Formula & Symmetry & Functional & Result \\
\hline
Ba₈Bi₁₅AsO₄₈ & P312, trigonal & HSE06 hybrid DFT & computed band gap with spin-orbit coupling 2.69 eV \\
Ta₆Mo₅Os & Immm, orthorhombic & r²SCAN+rVV10 & shear modulus 110 GPa; Young's modulus 289 GPa \\